DFT (PBEsol) predicts that interstitial Mn (Mn$_{i}$) in c-BN (in the lowest-lying minimum on its diffusion path) (remark: a rival form or path lies close; not checked against measurements) has a P$_{min}$ (q = +2, E$_F$ at VBM), lowest principal value of the elastic dipole tensor P$_{ij}$ (P > 0 for expansion) of 21.1 eV, an intermediate principal double-force moment of the defect (elastic dipole, positive = expansive), charge +2, Fermi level at the top of the valence band of 21.1 eV and a most positive principal value of the elastic dipole tensor for charge state +2, Fermi level pinned at the VBM (positive for an expansive defect) of 65.8 eV. LAK on r2SCAN geometries predicts that a Ga atom (bonded to 4 O; 2.50 Å from the defect) at interstitial H (charge -1; as H on metal; nearest metals Zn at 1.6 Å, Zn at 1.7 Å, Ga at 2.5 Å, Zn at 2.9 Å and Zn at 2.9 Å) in amorphous gallium zinc oxide with an atomic Ga:Zn ratio of 1:2 (remark: such values missed their lab check; a learned potential made the glass; usually not the lowest form at this charge; includes a lasting rearrangement of the glass) has a nuclear quadrupole coupling constant C_Q of ⁷¹Ga of 11.5 MHz. B3LYP-D4/C-PCM with no outer waters predicts that [As(C$_6$H$_4$O$_2$)$_2$(OH)$_2$]- (solvent: water) (octahedral, singlet, ligand bound by 4 phenolic O; ligand, in any protonation state: catecholate) has a shortest bond length from As to the ligand's phenolic O of 1.871 Å, a longest bond length from As to the ligand's phenolic O of 1.908 Å and an As–O(hydroxide) bond distance of 1.804 Å. a mean-field microkinetic model on optB88-vdW//rev-vdW-DF2 (worse than guessing on published processes) predicts that thermal RhSi ALD (first pulse: [RhCl(PF3)2]2, second pulse: SiH2I2, substrate: Si-terminated RhSi(011), prototype: MnP, axes: b < a < c) (doses: 10 Pa for 2 s then 100 Pa for 10 s, with 5 s purges) (remark: this model missed its lab check; growth from the precursor alone may be false; some by-products' volatility is assumed; saturation is unsure, as dense layers rebuild the surface; self-limited growth; not yet steady; the deposit may be partly another silicide or the metal) has a net growth per cycle (GPC) of Rh at 300 °C of 3.6 atoms/nm² and a net growth per cycle (GPC) of Si at 300 °C of 4.8 atoms/nm². hybrid DFT (HSE06) gives an Al vacancy near the heterointerface of Al$_{0.5}$Ga$_{0.5}$N grown pseudomorphically on GaN(0001) (6.0 Å into the Al$_{0.5}$Ga$_{0.5}$N from interface 2, the N-face (000-1) of GaN against Al$_{0.5}$Ga$_{0.5}$N, site bonded to 4 N) (remark: one site in one model; a metastable level; a broken-symmetry spin state; this method missed its lab check) a vertical CTL from q = +1 to q = 0 with respect to the GaN VBM of 0.88 eV, an energy gained by relaxing the defect in charge state 0 from the geometry of charge state +1 of 0.38 eV, a vertical CTL from q = 0 to q = +1 with respect to the GaN VBM of 0.14 eV, an energy gained by relaxing the defect in charge state +1 from the geometry of charge state 0 of 0.37 eV and a ΔQ (+1/0) of 1.4 amu^½ Å. PBEsol on r2SCAN+rVV10 geometries predicts that a ferroelectric o-phase (Pca21) HfO$_2$ (111) layer between two grounded Ru (0001) contacts (6 cation planes thick, hcp Ru strained to fit the film, abrupt single-domain model, polarization counted from cubic fluorite, with 1/2 O removed for each outermost cation at its top interface, polarized away from the top interface) (remark: not checked against measurements) has an n-type Schottky barrier shift at the top interface with respect to the stoichiometric case of -0.16 eV. LAK on r2SCAN geometries gives heavily germanium-doped AlAs (F-43m, 1.4×10²¹ dopant atoms/cm³ on 6.25% of the aluminum sites) (without spin-orbit coupling, periodic arrangement of neutral dopant atoms, undoped bulk r2SCAN cell dimensions) (remark: not checked against measurements) an atom-projected weight of Ge at the conduction band edge E$_C$ of 7.4 % and a conduction-band-edge spin splitting ΔE$_c$ (minority − majority) of 0.042 eV. r2SCAN ΔSCF predicts that the vacancy–Hf complex (V$_{La}$–Hf$_{La}$) in hexagonal La$_2$O$_3$ (P-3m1, No. 164) (charge 0, on the O site with 4 La at 2.37 to 2.45 Å, atom: O with 1 O at 1.49 Å, 1 Hf at 2.23 Å and 2 La at 2.50 to 2.58 Å, part of the defect) (remark: such values missed their lab check) has an O 1s BE shift referenced to the mean over O sites in the pristine host of 3.13 eV, an initial-state term of ΔE$_B$(O 1s) (reference: mean over O sites in the perfect lattice) of 2.71 eV and a final-state contribution to the O 1s core-level shift relative to the average over O sites in the perfect crystal of 0.42 eV. HSE06 on r2SCAN geometries predicts that a Zn atom (bonded to 5 O; to 4 O without the defect; 2.51 Å from the defect) at an O vacancy holding two H (charge +2; as one H on metal and a hydroxyl; the missing O was bonded to 2 Ga and 1 Zn; nearest metals Ga at 1.8 Å, Ga at 1.9 Å, Zn at 2.6 Å, Zn at 3.2 Å and Ga at 3.4 Å) in amorphous In-Ga-Zn oxide (In:Ga:Zn = 1:3:6) (remark: such values missed their lab check; a learned potential made the glass) has a C_Q (e²qQ/h) of ⁶⁷Zn of 10.3 MHz. ωB97X-D3(BJ) gives the transition state of the gas-phase addition OsO4 + HF → OsO3(OH)F (singlet path) a H-F distance (breaking bond) of 1.27 Å, a H–F Mayer BO (bond being broken) of 0.35, an interatomic distance R(Os-F) of the incipient bond of 2.19 Å, a Mayer bond index for the forming Os-F bond of 0.41, an interatomic distance R(H-O) of the incipient bond of 1.13 Å and a Mayer bond index for the forming H-O bond of 0.59. PBE0-D3(BJ) on r2SCAN+rVV10 geometries predicts that the reaction Si-CH3 + CH3OH → Si-OCH3 + CH4 of one molecule with one Si-CH3 bond in organosilicate glass (SiCOH) with CH3/Si = 1/3 (Si$_{30}$C$_{10}$O$_{55}$H$_{30}$ model) (lowest among the bonds of this kind examined) (remark: barely checked against measurements; the glass is a bond-switching model; probably about 0.2 eV too low, to judge by coupled cluster on molecules) has a transition-state energy relative to the gas-phase molecule and pristine glass of 1.35 eV. DFT (r2SCAN) predicts that a Ga atom (bonded to 4 O; 2.78 Å from the defect) at interstitial H (charge -1; as a hydroxyl; nearest metals Zn at 2.4 Å, Zn at 2.4 Å, Ga at 2.8 Å, In at 2.9 Å and Ga at 3.0 Å) in a-In–Ga–Zn–O with cation ratio In:Ga:Zn = 2:1:1 (remark: not checked against measurements; a learned potential made the glass; it may ionize in a larger cell; metals trap two of the electrons, and in HSE06 such forms are almost never as stable as charge +1; without the cell's charged background, about 0.2 eV higher per unit of positive charge; with the core hole its sign may differ) has an initial-state contribution to the Ga 1s binding energy shift from the average over Ga atoms in the defect-free film of -0.02 eV and an initial-state gallium 1s core-electron binding energy minus that of the same atom without the defect of 0.02 eV. ωB97M-V/SMD//B3LYP-D4 gives the aqueous cleavage of the Si-O bond of Si(OH)2F-OSiH3 (a cluster model of SiO2) by HF (6 further explicit waters, etchant at 1 mol/L, associative path) (remark: this method missed its lab check) an electronic part (gas phase) of the Gibbs activation barrier at 25 °C of -5.7 kJ mol⁻¹, an implicit-solvent correction to the activation free energy at 25 °C of -33.8 kJ mol⁻¹, a ZPE correction to the activation free energy at 25 °C of 12.8 kJ mol⁻¹, a thermal enthalpy contribution to the Gibbs free energy of activation at 25 °C of -4.0 kJ mol⁻¹ and an entropic contribution (−TΔS‡) to the Gibbs free energy of activation at 25 °C of 64.7 kJ mol⁻¹. r2SCAN+rVV10 predicts that the reaction Ti-O + CH3OH → Ti-OCH3 + H-O of one molecule with one Ti-O bond in amorphous TiO$_2$ network (attack on Ti bonded to 6 O, cleaving one typical 1.96 Å bond to O that links 3 Ti, at 99° and 102° to that bond) (remark: this method missed its lab check on reaction energies; a learned potential made the glass; other bonds change too; the search is unsure in glasses with a metal; the attacked bond doesn't fully break) has a ΔE$_{rxn}$ (vs. free molecule + empty glass, negative = favourable) of 2.48 eV. binary-encounter-Bethe (BEB) theory on G0W0 levels//ωB97X-D3(BJ) predicts that gaseous MoHF (name: fluorohydridomolybdenum) (remark: not checked against measurements) has an electron-impact ionisation rate coefficient for Maxwellian electrons at kT = 2 eV of 3.9e-16 m³/s, an electron-impact ionisation rate coefficient for Maxwellian electrons at kT = 3 eV of 2.6e-15 m³/s, an electron-impact ionisation rate coefficient for Maxwellian electrons at kT = 5 eV of 1.4e-14 m³/s and an electron-impact ionisation rate coefficient for Maxwellian electrons at kT = 10 eV of 6.1e-14 m³/s. r2SCAN+rVV10 gives polar orthorhombic (Pca21) ZrO2 with Sc on 3.12% of the cation sites and Cl on 1.56% of the anion sites (stress-free, one quasi-random Zr31ScO63Cl cell, uniform polarization reversal with oxygen crossing the cation planes, through Pbcm) (remark: this method missed its lab check; real films switch at far lower fields) a homogeneous-switching coercive field from the path's steepest slope, forward of 12.4 MV/cm and an intrinsic coercive field from the maximum slope of the switching path, backward of 12.4 MV/cm. r2SCAN on HSE06 geometries predicts that Au at the Ti position (Au$_{Ti}$) in tetragonal SrTiO$_3$ (charge -2, spin 1/2, about C1 symmetry, nucleus: Ti with 6 O at 1.84 to 2.07 Å, 3.87 Å from the atom with the most spin) (remark: not checked against measurements; this charge is never the stable one; some of the distortion may be the host's own) has a nuclear quadrupole coupling constant C$_Q$ of ⁴⁷Ti of -26.9 MHz. harmonic transition-state theory on rev-vdW-DF2 predicts that the surface step Rh(C$_2$H$_4$)(acac)* → Rh(C$_2$H$_4$)* + acac* on the Rh(100) surface (acac: acetylacetonate) (remark: this method missed its lab check on barriers) has a log10(k$_f$/s⁻¹) at 200 °C of 8.1, a log10(k$_f$/s⁻¹) at 300 °C of 9.0, a log10(k$_f$/s⁻¹) at 400 °C of 9.6 and a log10 of the site-normalized backward rate constant in s⁻¹ at unit coverages, 300 °C of 9.9. rev-vdW-DF2//r2SCAN+rVV10 predicts that the reaction SiH3* → SiH2* + H* (further dissociation; following SiH4 → SiH3* + H*; the grafted Si is bonded to one Pt of the surface) on bare Pt(111) facet (lateral cell area of 1.07 nm²) (remark: not checked against measurements; its electronic state is in doubt) has a reaction energy (negative = exothermic) of -0.88 eV. DFT (r2SCAN) predicts that Ru at the Ta position (Ru$_{Ta}$) in hexagonal Ta$_5$N$_6$ (P6$_3$/mcm, No. 193) (energetically preferred site among the inequivalent ones) has a net Bader charge of ruthenium of 0.99 e, a Ru site moment, m(Ru) of 0 μB, a defect relaxation volume of -0.6 Å^3 and a closest Ru-N contact of 2.15 Å. PBEsol (partly with r2SCAN force constants) + T-matrix and Boltzmann transport gives Sb at the Zn position (Sb$_{Zn}$) in rhombohedral ZnInGaO$_4$ (R3m, No. 160) (ordered structure, charge state +2, 1 unpaired electron, free-carrier scattering neglected, defect concentration 1 × 10²⁰ cm⁻³) (remark: the same calculation in r2SCAN missed its lab check on dopants that give free carriers; leaves out scattering by the defect's spin or reorientation; the real, disordered material conducts heat much less well) an average phonon-defect scattering rate at 0.5 THz due to the mass difference only of 0.0045 ns⁻¹, an average phonon-defect scattering rate at 1 THz due to the mass difference only of 0.088 ns⁻¹, an average phonon-defect scattering rate at 1.5 THz due to the mass difference only of 0.66 ns⁻¹, an average phonon-defect scattering rate at 2 THz due to the mass difference only of 4.5 ns⁻¹, an average phonon-defect scattering rate at 3 THz due to the mass difference only of 38 ns⁻¹ and an average phonon-defect scattering rate at 4 THz due to the mass difference only of 30 ns⁻¹. DFT (r2SCAN) gives an O atom (bonded to 2 In and 2 Zn; 3.46 Å from the defect) at an O vacancy holding one H (charge +1; as H on metal; the missing O was bonded to 2 In and 1 Zn; nearest metals Zn at 1.8 Å, In at 2.0 Å, In at 2.3 Å, In at 3.2 Å and Zn at 3.5 Å) in amorphous indium zinc oxide with an atomic In:Zn ratio of 1:2 (remark: such values missed their lab check; a learned potential made the glass) a nuclear quadrupole coupling constant C_Q of ¹⁷O of 1.74 MHz and an EFG asymmetry parameter η of 0.75. LAK on r2SCAN geometries predicts that an O atom (bonded to 2 Ga; to 3 Ga without the defect; 1.53 Å from the defect) at interstitial H (charge +1; as a hydroxyl; nearest metals Ga at 2.3 Å, Ga at 2.5 Å, Ga at 2.5 Å, Ga at 2.9 Å and Zn at 3.0 Å) in a-In–Ga–Zn–O with cation ratio In:Ga:Zn = 2:3:1 (remark: such values missed their lab check; a learned potential made the glass; includes a lasting rearrangement of the glass) has a nuclear quadrupole coupling constant C_Q of ¹⁷O of -4.27 MHz. DFT-LDA predicts that a bilayer of H-WSTe (S-W-Te from the bottom) on H-WSTe (Te-W-S from the bottom) sliding from AbA BaB to AbA CbC stacking (sites lettered from the bottom, anions in capitals) (remark: not checked against measurements; the LDA lacks long-range dispersion) has an interlayer binding energy (in AbA CbC stacking) of 12.54 meV/Å². HSE06 on r2SCAN geometries predicts that an O atom (bonded to 1 In and 2 Ga; 2.82 Å from the defect) at an O vacancy holding one H (charge +1; as H on metal; the missing O was bonded to 1 In and 2 Ga; nearest metals Ga at 1.6 Å, In at 2.2 Å, Ga at 2.8 Å, In at 3.4 Å and Ga at 3.6 Å) in amorphous indium gallium oxide with an atomic In:Ga ratio of 1:1 (remark: such values missed their lab check; a learned potential made the glass; includes a lasting rearrangement of the glass) has a nuclear quadrupole coupling constant C_Q of ¹⁷O of 5.94 MHz. PBEsol at r2SCAN's lattice predicts that Li at the Ga position (Li$_{Ga}$) in GaN (charge -2, C3v symmetry, local vibrational mode: the 2nd highest of 7, mostly of atoms other than the defect's Li) (remark: may lie within the host's longitudinal optical band) has a harmonic frequency ω of 726 cm-1. HSE06-D3(BJ)//r2SCAN+rVV10 gives the reaction AlCH3(g) → AlCH3* (adsorption of a growth species) on clean InN(10-10) surface (lateral cell area of 1.61 nm²) (remark: not checked against measurements) a ΔE$_{ads}$ (negative when energetically favorable) of -4.02 eV. PBE0-D3(BJ)/SMD//B3LYP-D4 predicts that the aqueous oxidation of the Si-Sn bond of SiH2(OH)-SnH3 (a cluster model of SiGeSn) by H2O2 (3 further explicit waters, etchant at 1 mol/L, multistep oxidation) (remark: this method missed its lab check; in ωB97M-V/SMD it lies below a neighboring minimum, so is no barrier from that side) has a Gibbs energy change at 25 °C on going from the separated reactants to transition state 1 (Si-O formation accompanied by 2 H transfers) of 62.7 kJ mol⁻¹ and a free energy at 25 °C of the second activated complex (2 hydrogen transfers) relative to the sum of the individual reactant free energies of 62.1 kJ mol⁻¹. r2SCAN-D4/SMD//B3LYP-D4 gives the breaking of the In-O bond in a cluster model of In$_2$O$_3$, InF$_2$(H$_2$O)-OIn(OH)$_2$(H$_2$O), by HF with H$_3$O⁺ participation in the aqueous phase (pathway with the new ligand coordinating to the metal first, 3 additional explicit waters, preformed etchant complex at 1 mol/L) (remark: this method missed its lab check; includes the metal's uptake of water; the metal may hold too few waters; forms with a further bridge, which can be much lower, were left out) a ΔG(separated reactants → product complex) at 25 °C of -137.0 kJ mol⁻¹. rev-vdW-DF2 on r2SCAN+rVV10 geometries predicts that lone tin adatom on suspended monolayer 1H-MoTe$_2$ with a molybdenum monovacancy (remark: not checked against measurements; a trap on the path costs more to leave; leaving the opening costs more) has an energy barrier for passing through the monolayer from the landing site of 0.63 eV. HSE06-D3(BJ)//r2SCAN+rVV10 predicts that the etch step (*NH)(*O)SiF2 + HCl(g) → (*NH)SiClF2 + *OH (HCl breaking the Si-O back bond; once the site has reacted with 1 HF) on a-Si$_2$N$_2$O (1.7 NH$_2$ nm⁻², 3.4 OH nm⁻², 3.4 NH nm⁻²) (at the Si that loses its 1.62 Å bond, starting from F at 1.58 and 1.60 Å, O at 1.62 Å and N at 1.68 Å, 1.18 nm² surface cell) (remark: r2SCAN+rVV10 missed its lab check on barriers; a higher saddle may lie on the way; a proton is already shared or passed in the adsorbed state; its edge-sharing tetrahedra may be unusually reactive; one patch of a glass that a learned potential made; one site of one small amorphous model; the saddle covers only a later part of the step; the surface is metastable, as it has a lower form) has a reaction barrier measured from the adsorbed initial state of 2.01 eV. r2SCAN ΔSCF on r2SCAN+rVV10 geometries gives an O atom (in C4H13N2O3Si; bonded to H and O; accepting an H bond from O, donating an H bond to O) of the adsorbed product of the step O-SiH(NMe2)2* + O3 → O-SiH(NMe2)(NMeCH2-OOOH)* (earlier: SiH(NMe2)3 binds at O-H and loses NMe2 as HNMe2) on α-cristobalite SiO2(101) with 4.9 single silanols per nm² (coverage 0.61 per nm²) (remark: not checked against measurements; the product may have lower forms) an initial-state O 1s CLS vs O bonded to O in O$_3$(g) of -0.80 eV.